Task: estimate the r²SCAN ΔSCF result for an O atom (neighbours Ga at 1.78 Å (which has 4 O), Zn at 1.92 Å (4 O), Zn at 1.95 Å (5 O); 2.55 Å from the defect) at an O vacancy holding one H (charge -1; as H on metal; the missing O was bonded to 2 In, 1 Ga and 1 Zn; nearest metals Zn at 1.7 Å, Ga at 1.7 Å, In at 2.0 Å, In at 2.3 Å and Zn at 3.2 Å) in a-InGaZnO4 (cooling rate 3 K/ps) (remark: not checked against measurements; a learned potential made the glass; it may ionize in a larger cell; metals trap two of the electrons, and in HSE06 such forms are almost never as stable as charge +1; without the cell's charged background, about 0.2 eV higher per unit of positive charge).
Answer: core-level O 1s binding-energy shift (relative to its element's mean in the defect-free film) -0.53 eV